When the (100) surface plane of cadmium zinc telluride (Cd3Zn2Te5) (space group I-4m2) (6.7 Å film) is calculated with hybrid DFT (HSE06), the IP is 5.66 eV.

We ran BLYP on Nb-site W in Ti-Nb-Ru-Al compound Ti2NbRuAl4 (space group Pmmm) (1 in 4) and found that its density of states within about 0.4 eV of the Fermi energy is 0.654 states/eV per atom.

We ran hybrid DFT (HSE06) on Co substituting for Nb in NbO (space group Pm-3m) (1 in 12) and found that its density of states within about 0.4 eV of the Fermi energy is 0.257 states/eV per atom, its electron spin polarization in an energy window around EF is 8.81 %, its total magnetic moment per cell is 2.579 Bohr magnetons and its highest spin moment of any atom is 2.148 Bohr magnetons.

When neutral interstitial Li in BaSrBiSbO6 (space group R3) (30-atom cell) is calculated with hybrid DFT (HSE06), the theoretical largest energy gap near the Fermi level is 2.223 eV and the theoretical highest occupied to lowest unoccupied eigenvalue gap is 0.000 eV.

We ran HLE17 on Pt substituting for Co in ZrCo4Au (space group F-43m) (1 in 16) and found that its density of states within about 0.4 eV of the Fermi energy is 0.880 states/eV per atom, its electron spin polarization in an energy window around EF is -61.46 %, its total magnetic moment per cell is 18.8 Bohr magnetons and its highest spin moment of any atom is 1.574 Bohr magnetons.

When Ru-site Pt in Ta-Ru compound Ta2Ru (space group P-3m1) (1 in 12) is calculated with r²SCAN+SOC, the density of states within about 0.4 eV of the Fermi energy is 0.521 states/eV per atom.

We ran optB88-vdW on a (100) thin film of Ni-Au-Ga compound Ni2AuGa (about 9 Å thick (on the ordered crystal's own axes), with Pt for the outermost Ni) and found that its theoretical bandgap is 0.00 eV.

When the (0001) surface plane of hafnium digermanide (space group P6_222) (7.0 Å film) is calculated with hybrid DFT (HSE06) (remark: doubtful: it includes the strain energy of another functional's geometry), the surface energy γ is 1.74 J/m^2.